Simulation summary

1. CsO3Br(11-20) slab [R3m], t_film = 12.9 Å: r2SCAN meta-GGA ionization energy 6.84 eV
2. AgZnPO4 [I-4], (100) surface, 12.8 Å film: SCAN+rVV10 ionization energy 7.17 eV
3. cesium borohydride, film, in (001) orientation,, roughly 14 angstroms thick, using the ordered phase's crystallographic axes: HISS ionization energy 7.83 eV
4. CsRb2LaF6 [C2/m], (010) surface, 7.0 Å film: HSEsol ionization energy 7.90 eV
5. CaPb2O2Cl2, neutral Cl-site vacancy in a sheet, calculated in a cell of 35 atoms: r2SCAN meta-GGA (remark: doubtful) ionization energy 3.88 eV
6. Mg2MnCl6, substitutional O impurity at the Cl site (next to 1 Mg and 2 Mn) in a sheet, site fraction 1/18: DFT (PBEsol) ionization energy 5.90 eV
7. In3GaSe3S [Pmc21], isolated sheet, 1 ML: HSE06+D3 (remark: doubtful) ionization energy 6.55 eV
8. K6AsBi(11-20) slab [P-6m2], t_film = 5.9 Å: HISS ionization energy 2.09 eV
9. half-Heusler NaCdAs(110) slab, t_film = 13.8 Å: r2SCAN+rVV10 ionization energy 3.75 eV
10. Cs2SnCl3Br [I4mm], (100) surface, 8.2 Å film: HSE06 hybrid DFT ionization energy 5.11 eV
11. In3PAs2(100) slab [Imm2], t_film = 6.4 Å: WC ionization energy 5.00 eV
12. LiInSi2O6(001) slab [C2/c], t_film = 10.1 Å: mBEEF ionization energy 6.41 eV
13. Hf2TiS5Se [Cm], isolated sheet, 2 ML: DFT-LDA ionization energy 6.12 eV
14. RuSbAs(010) slab [P21/c], t_film = 6.4 Å: HSE06 hybrid DFT ionization energy 5.25 eV
15. thallium fluoride, film, in (010) orientation,, thickness ≈ 9 Å, K substituted for the outermost Tl: rVV10 ionization energy 4.90 eV
16. MgV2Cl6 [C2/m], isolated sheet, 2 ML: SCAN+rVV10 (remark: not the ground state) ionization energy 5.41 eV
17. Rb2PtTe2 [Immm], (100) surface, 4.0 Å film: HSE06 hybrid DFT ionization energy 4.05 eV
18. antimony thiophosphate(110) slab [C2221], t_film = 5.4 Å: r2SCAN meta-GGA ionization energy 6.17 eV
19. PtBiSb(001) slab [P213], t_film = 6.6 Å: HSE06 hybrid DFT ionization energy 4.56 eV
20. LaYCu2O4(11-20) slab [P-3m1], t_film = 9.2 Å: HSE06 hybrid DFT ionization energy 4.62 eV
21. SbGaTe3 [P21/m], isolated sheet, 1 ML: HSE06+D3 ionization energy 5.07 eV
22. Li2NiO2(0001) slab [P-3m1], t_film = 14.8 Å: HSE06 hybrid DFT ionization energy 3.95 eV
23. LiCl [F-43m], (110) surface, 7.7 Å film: r2SCAN meta-GGA ionization energy 7.91 eV
24. bismuth indate(001) slab [Pnma], t_film = 5.6 Å: r2SCAN+rVV10 ionization energy 5.69 eV
25. Sb2SeTe2 [P-1], isolated sheet, 2 ML: DFT-LDA ionization energy 5.18 eV
26. KNaGe2As2, film, in (11-20) orientation,, thickness ≈ 8 Å, Ag substituted for the outermost Na: r2SCAN meta-GGA (remark: doubtful: the cells may differ in a second way, such as a distortion that only some of them made, so their differences needn't come from the stated change) ionization energy 3.48 eV
27. Pb4SnS4Se(010) slab [Cm], t_film = 4.2 Å: HSE06 hybrid DFT ionization energy 5.12 eV
28. NaLi2LaP2(11-20) slab [P-3m1], t_film = 10.7 Å: r2SCAN meta-GGA ionization energy 3.91 eV
29. SrAuBi(11-20) slab [P63mc], t_film = 9.6 Å: HSE06 hybrid DFT ionization energy 3.50 eV
30. In2MnZr2S6(010) slab [C2/m], t_film = 10.9 Å: r2SCAN meta-GGA (remark: not the ground state) ionization energy 5.40 eV
31. gamma-H4NI, isolated sheet, 1 ML: HISS ionization energy 7.74 eV
32. KLuO2(11-20) slab [P63/mmc], t_film = 8.4 Å: HISS+SOC ionization energy 4.26 eV